TeZr (Pnma), on the lattice of TiTe / DFT (r2SCAN) / density of states within about 0.2 eV of the Fermi level: 0.445 states/eV per atom
Mg2O6TiZr (C2/m) / DFT (LDA) (remark: doubtful) / mean electron mass: 0.92 m_e
BeTe (P4_2/mnm) / DFT (r2SCAN) / lowest optical phonon at the zone centre (negative if imaginary): 24.42 cm⁻¹
Hg2Pb2SSeTe2 (Cmm2) / DFT-PBEsol / volume: 35.4 Å³/atom
BiTaS4 (I41/a) / r²SCAN+D3(BJ)-ATM / volume: 23.7 Å³/atom
P2PdW (P6_3/mmc) / SOGGA / theoretical band gap: 0.00 eV
BrCa4HN2 (R-3m) / DFT-PBEsol / mean electron mass: 0.76 m_e
ZrWS4 (Cm) / r²SCAN+D3(BJ) / lowest optical phonon at the zone centre (negative if imaginary): 106.6 cm⁻¹
Cl2Cs3N6Rb (P4) / DFT (LDA) / theoretical smallest direct gap: 4.025 eV
F6MgTi (Fm-3m) / AM05 / static permittivity: 6.3
Ga2SnTe (I-42d) / PET-OMat-S (machine-learned potential) / elastic constant C44: 24.38 GPa / Poisson's ratio (Hill average): 0.270 / longitudinal speed of sound in a polycrystal: 3.461 km/s / transverse speed of sound in a polycrystal: 1.942 km/s / elastic Debye temperature: 203.9 K
AlGeO3 (P-31m) / optPBE-vdW (remark: without LO-TO splitting) / top optical phonon: 768 cm-1
MgCdSe2 (P-4m2) / DFT (r2SCAN) / lowest optical phonon at the zone centre (negative if imaginary): 40.54 cm⁻¹ / mean electronic relative permittivity: 5.203 / long-wavelength refractive index (mean over directions): 2.281
Nb3Zr4 (I4/mmm), on the lattice of Ta4Nb3 / DFT-PBEsol / lowest optical phonon at the zone centre (negative if imaginary): 54.98 cm⁻¹
C2Ge3Si4Zr (Imm2) / DFT-PBEsol / volume: 16.7 Å³/atom
1T-HfS2 (P-3m1), -3% uniaxial strain along [11-20] / BEEF-vdW / volume: 23.7 Å³/atom